Calculated properties

| Compound | Space group | System | Theory | Remark | Result |
|---|---|---|---|---|---|
| TaGe | I41md | at the lattice parameters of TaP | HSE06 | - | minimum optical phonon frequency ω_min at the Γ point (imaginary modes negative) 104.0 1/cm |
| GaLaSe2 | R-3m | - | PET-OMat-S (machine-learned potential) | - | K_0 33 GPa |
| TiLi2K2Se4 | C222 | +1.5% [100]/[001] shear strain | MS-PBEl | doubtful: the cell isn't fully relaxed | strain energy 0.294 meV per atom; shear stress σ_s 0.191 GPa |
| Cd7S5Se2 | R3m | - | PET-OMAD-S (machine-learned potential) | - | minimum optical phonon frequency ω_min at the Γ point (imaginary modes negative) 20.15 1/cm; average lattice thermal conductivity at 300 K 6.871 W/(m K); in-plane (⊥ c) lattice thermal conductivity at 300 K 7.015 W/(m K); phonon thermal conductivity along the c-axis at 300 K 6.584 W/(m K); mean phonon thermal conductivity κ_ph at 300 K, excluding phonon-isotope scattering 7.098 W/(m K) |
| MgAs2O6 | P-31m | - | TPSS | - | average volume per atom 10 Å³ per atom |
| VFeO4 | F222 | at the lattice parameters of FeNbO4 | PBEsol+DMFT | - | long-time d-shell moment in the paramagnet (maximum over sites) 4.667 Bohr magnetons; largest instantaneous d-shell moment m_inst 4.700 Bohr magnetons |
| YMg2Si2 | P4/mmm | - | PET-OMAD-S (machine-learned potential) | - | second-order elastic constant C44 36.14 GPa; Voigt-Reuss-Hill Poisson ratio ν_VRH 0.234; speed of sound (longitudinal, polycrystalline) 6.366 km s⁻¹; transverse sound velocity v_t of the polycrystalline aggregate 3.752 km s⁻¹; Debye temperature (elastic) 458.7 K |
| VWTa2C4 | Amm2 | - | r2SCAN | doubtful | bulk resistivity at room temperature 95 micro-ohm cm |
| Mg2GeZnO4 | Pmm2 | on the lattice of Mg2SnZnO4 | r2SCAN+D3(BJ) | - | computed direct gap E_g,dir 2.545 eV |
| SnGeBi2Te5 | R3m | - | SCAN+rVV10 | - | computed bandgap energy 0.3 eV |
| ScFe2MoN | P4/mmm | - | PBEsol | not the ground state | net magnetization 0.8 μ_B/atom |
| WP | I41md | - | PBEsol | - | ρλ perpendicular to the c-axis 10.91 10⁻¹⁶ Ω m²; ρλ along the c-axis 9.162 10⁻¹⁶ Ω m²; energy relative to the Pnma phase 13.03 meV per atom |